Calculated properties

amorphous Si3N4 surface with 4.3 NH2 nm⁻² and 4.3 NH nm⁻², (cyclopentadienyl)tris(dimethylamido)hafnium adsorbed on a full inhibitor layer of benzenethiol (bound by PhSH + NH2* → C6H5S* + NH3; 3.4 per nm²), 1.16 nm² supercell; transition-state theory on rev-vdW-DF2//r2SCAN+rVV10 (remark: not checked against measurements; one patch of a glass that a learned potential made; the slab has a lower form; with estimated vibrations); log10(k_des/s⁻¹) for molecular desorption at 150 °C 12.5
a-HfO2 (6.7 OH/nm²), H2 adsorbed on a full inhibitor layer of bis(dimethylamino)dimethylsilane (bound by SiMe2(NMe2)2 + H* → SiC4H12N* + C2H7N; 1.7 per nm²), 1.19 nm² supercell; transition-state theory on rev-vdW-DF2//r2SCAN+rVV10 (remark: r2SCAN+rVV10 missed its lab check on layers' densities and losses; one patch of a glass that a learned potential made); log10(k_des/s⁻¹) for molecular desorption at 150 °C 12.2; log10(k_des/s⁻¹) for molecular desorption at 250 °C 12.2; log10(k_des/s⁻¹) for molecular desorption at 350 °C 12.2; log10(k_des/s⁻¹) for molecular desorption at 450 °C 12.1
bare TiN(100) surface, bis(ethylcyclopentadienyl)ruthenium adsorbed on a full inhibitor layer of 1-hexyne (bound by BuCCH → C6H9* + ½ H2; 5.6 per nm²), 1.78 nm² supercell; transition-state theory on optB88-vdW//r2SCAN+rVV10 (remark: not checked against measurements; with estimated vibrations); log10(k_des/s⁻¹) for molecular desorption at 150 °C 11.0; log10(k_des/s⁻¹) for molecular desorption at 250 °C 12.4
wurtzite CoO(0001) with 5.7 bridging OH per nm² (a model of cobalt's native oxide), H2 adsorbed on a full inhibitor layer of aniline (bound by aniline + OH* → C6H6N* + H2O; 3.6 per nm²), 1.40 nm² cell; transition-state theory on rev-vdW-DF2//r2SCAN+rVV10 (remark: r2SCAN+rVV10 missed its lab check on layers' densities and losses; includes a rearrangement of the surface; the reference surface relaxed to a lower form; this method nearly closes the oxide's gap); log10(k_des/s⁻¹) for molecular desorption at 150 °C 12.1; log10(k_des/s⁻¹) for molecular desorption at 250 °C 12.3; log10(k_des/s⁻¹) for molecular desorption at 350 °C 12.5; log10(k_des/s⁻¹) for molecular desorption at 450 °C 12.6
bare tungsten(110), (tert-butylimido)tris(dimethylamido)tantalum adsorbed on a full inhibitor layer of butanethiol (bound by BuSH → C4H9* + S* + ½ H2; 2.7 per nm²), less one molecule per cell,, 1.48 nm² supercell; transition-state theory on optB88-vdW//r2SCAN+rVV10 (remark: not checked against measurements; the inhibitors move aside, over an unknown barrier; with estimated vibrations); log10(k_des/s⁻¹) for molecular desorption at 150 °C 11.3
a-SiO2 (4.1 OH/nm²), bis(cyclopentadienyl)dimethylhafnium adsorbed on a full inhibitor layer of trimethoxy(propyl)silane (bound by Si(nPr)(OMe)3 + H* → SiC5H13O2* + CH4O; 2.8 per nm²), 1.45 nm² supercell; transition-state theory on HSE06-D3(BJ)//r2SCAN+rVV10 (remark: not checked against measurements; one patch of a glass that a learned potential made; the slab has a lower form; with estimated vibrations); log10(k_des/s⁻¹) for molecular desorption at 150 °C 11.5; log10(k_des/s⁻¹) for molecular desorption at 250 °C 12.7
AlN(0001), with NH2 on three in four of the top Al atoms and NH3 on the rest, carrying the product of N-H* + MoCl5 → N-MoCl4* + HCl, H2 adsorbed, 1.00 nm² cell; transition-state theory on rev-vdW-DF2//r2SCAN+rVV10 (remark: not checked against measurements; the polar slab has an unscreened field; the precursor's own reaction is doubtful); log10(k_des/s⁻¹) for molecular desorption at 250 °C 12.9; log10(k_des/s⁻¹) for molecular desorption at 350 °C 12.8; log10(k_des/s⁻¹) for molecular desorption at 450 °C 12.7
bare copper(111), tetrakis(dimethylamido)hafnium adsorbed on a full inhibitor layer of HCOOH (bound by HCOOH → CHO2* + ½ H2; 6.7 per nm²), 1.48 nm² supercell; transition-state theory on r2SCAN+rVV10 (remark: not checked against measurements; with estimated vibrations); log10(k_des/s⁻¹) for molecular desorption at 150 °C 12.9
Si(100) (2×1) reconstructed surface with every dimer atom capped by one H, H2 adsorbed, 1.18 nm² supercell; transition-state theory on ωB97M-V//r2SCAN+rVV10 (remark: not checked against measurements); log10(k_des/s⁻¹) for molecular desorption at 150 °C 12.5; log10(k_des/s⁻¹) for molecular desorption at 250 °C 12.5; log10(k_des/s⁻¹) for molecular desorption at 350 °C 12.5; log10(k_des/s⁻¹) for molecular desorption at 450 °C 12.4
bare molybdenum(110), bis(ethylbenzene)molybdenum adsorbed on a full inhibitor layer of butanethiol (bound by BuSH → C4H9S* + ½ H2; 5.9 per nm²), less one molecule per cell,, 1.54 nm² supercell; transition-state theory on optB88-vdW//r2SCAN+rVV10 (remark: not checked against measurements; a structure isn't fully relaxed; with estimated vibrations); log10(k_des/s⁻¹) for molecular desorption at 150 °C 9.5; log10(k_des/s⁻¹) for molecular desorption at 250 °C 11.3; log10(k_des/s⁻¹) for molecular desorption at 350 °C 12.4
hydroxylated m-ZrO2(-111) surface (4.5 bridging OH/nm²), MoO2Cl2 adsorbed on a full inhibitor layer of butylphosphonic acid (bound by BuPO3H2 + OH* → PC4H10O3* + H2O; 4.5 per nm²), 1.33 nm² supercell; transition-state theory on ωB97M-V//r2SCAN+rVV10 (remark: not checked against measurements; the reference layer relaxed to a lower form; with estimated vibrations); log10(k_des/s⁻¹) for molecular desorption at 250 °C 12.4
OH-terminated disordered RuO2 layer on Ru(0001) at 3.8 OH/nm², modelling native ruthenium oxide, tetrakis(dimethylamido)hafnium adsorbed on a full inhibitor layer of acetic acid (bound by AcOH + OH* → C2H3O2* + H2O; 3.8 per nm²), 1.57 nm² supercell; transition-state theory on rev-vdW-DF2//r2SCAN+rVV10 (remark: not checked against measurements; its electronic state is in doubt; one patch of a glass that a learned potential made; with estimated vibrations); log10(k_des/s⁻¹) for molecular desorption at 150 °C 11.6